Computed values

- hexagonal hydrogen (H) [P6<sub>3</sub>/mmc, No. 194]: r2SCAN+rVV10 cell volume per atom 13.2 Å³/atom
- rhombohedral ordered Mg<sub>0.5</sub>Cd<sub>0.5</sub>O [R3m, No. 160]: r²SCAN cell volume per atom 13.9 Å³/atom